Simulation summary

Zr6Ti12O in R-3m, (10-12) facet
functional: r²SCAN
electron work function: 3.56 eV